Simulation summary

IGZO (P2/m), Al<sub>Ga</sub>–Li<sub>Zn</sub> center, alloy in an ordered configuration by HSE06 hybrid DFT -> (+/0) CTL above the VBM 0.23 eV, (+/0) CTL below the CBM 2.75 eV, (0/-) CTL above the VBM 0.48 eV, (0/-) CTL below the CBM 2.50 eV
CdMgO<sub>2</sub> (Cm), Al<sub>Mg</sub>, Wyckoff position 2a (0.26, 0, 0.76) by HSE06 hybrid DFT -> (+/0) CTL above the VBM 2.36 eV, (+/0) CTL below the CBM 0.06 eV
KNa<sub>2</sub>O<sub>2</sub>H (I4mm), F<sub>O</sub>, Wyckoff position 2a (0, 0, 0.36) by r2SCAN with HSE06 band edges -> (+/-) CTL above the VBM 3.65 eV, (+/-) CTL below the CBM 0.19 eV
beta-zinc pyrophosphate (C2/m), In<sub>Zn</sub> by HSE06 hybrid DFT -> (+/-) CTL above the VBM 4.70 eV, (+/-) CTL below the CBM 1.23 eV
AcSF (P4/nmm), Br<sub>S</sub> by r2SCAN with HSE06 band edges (remark: Its formation energy is below zero at every Fermi level, so either the crystal takes up this defect in bulk, or a competing phase that would limit it isn't listed) -> (+/0) CTL above the VBM 2.89 eV, (+/0) CTL below the CBM 0.02 eV
ScCuSrSe<sub>2</sub>S (Cmcm), V<sub>S</sub> by HSE06 hybrid DFT (remark: further charges may be stable) -> (2+/0) CTL above the VBM 0.67 eV, (2+/0) CTL below the CBM 0.95 eV
GeSi<sub>2</sub>As<sub>3</sub> (C2/m), O<sub>As</sub>, crystallographic site 4i, (x, y, z) = (0.33, 0, 0.33) by r2SCAN+rVV10 with HSE06 band edges -> (+/-) CTL above the VBM 0.23 eV, (+/-) CTL below the CBM 1.02 eV
zirconium silicate (I4<sub>1</sub>/amd), F<sub>O</sub>–La<sub>Zr</sub> center by HSE06 hybrid DFT (remark: F_O–La_Zr(-2) has rearranged away from the named sites; the host may rearrange around F_O–La_Zr(-2)) -> (0/2-) CTL above the VBM 5.70 eV, (0/2-) CTL below the CBM 0.75 eV
SrTeO4 (Pbcn), interstitial O by r2SCAN with HSE06 band edges (remark: further charges may be stable) -> (+/0) CTL above the VBM 1.84 eV, (+/0) CTL below the CBM 2.48 eV, (0/-) CTL above the VBM 2.85 eV, (0/-) CTL below the CBM 1.48 eV, (-/2-) CTL above the VBM 3.19 eV, (-/2-) CTL below the CBM 1.13 eV
baddeleyite (zirconia), Cl<sub>O</sub>–La<sub>Zr</sub> center by HSE06 hybrid DFT -> (4+/2+) CTL above the VBM 0.50 eV, (4+/2+) CTL below the CBM 4.70 eV, (2+/0) CTL above the VBM 0.72 eV, (2+/0) CTL below the CBM 4.49 eV, (0/-) CTL above the VBM 4.90 eV, (0/-) CTL below the CBM 0.30 eV
monoclinic hafnium oxide, C<sub>O</sub>–H<sub>i</sub> center by HSE06 hybrid DFT -> (3+/+) CTL above the VBM 2.54 eV, (3+/+) CTL below the CBM 3.15 eV, (+/-) CTL above the VBM 2.87 eV, (+/-) CTL below the CBM 2.81 eV, (-/3-) CTL above the VBM 5.11 eV, (-/3-) CTL below the CBM 0.58 eV
AuAgO<sub>2</sub> (P2<sub>1</sub>/c), Cd<sub>Ag</sub> by r2SCAN with HSE06 band edges -> (+/0) CTL above the VBM 1.73 eV, (+/0) CTL below the CBM 0.08 eV
Zn4P6ON12 (I-43m), N on O's site by r2SCAN with HSE06 band edges (remark: further charges may be stable) -> (0/-) CTL above the VBM 0.99 eV, (0/-) CTL below the CBM 3.64 eV
BeHgSe<sub>2</sub> (I-42d), F<sub>Se</sub> by r2SCAN with HSE06 band edges -> (+/-) CTL above the VBM 1.16 eV, (+/-) CTL below the CBM 0.70 eV
YScO3 (Ibca), Mg on Sc's site, site 8b at 0.25 0.25 0.25 by HSE06 hybrid DFT (remark: further charges may be stable) -> (+/-) CTL above the VBM 0.82 eV, (+/-) CTL below the CBM 4.82 eV
Cd<sub>2</sub>Ge<sub>2</sub>As<sub>3</sub>P (C2), In<sub>Cd</sub> by HSE06 hybrid DFT -> (+/0) CTL above the VBM 0.82 eV, (+/0) CTL below the CBM 0.00 eV